Computed values

| Compound | Case | Functional | Remark | Lower end of the Mo–Mo bond-length range [Å] | Longest Mo–Mo bond [Å] | Surface–adsorbate Mo–Cl bond length [Å] |
|---|---|---|---|---|---|---|
| bare Mo(110) | surface Mo atom (bonded to 10 Mo, and to Cl of the adsorbate; 0.1 Å above the adsorbate-free surface's top heavy atom; one of 3 alike) beside reacted ClF3 (split into Cl (on Mo) and 3 × F (on Mo)), coverage 0.89 per nm² | r2SCAN+rVV10 | other products may be lower | 2.54 | 3.19 | 2.50 |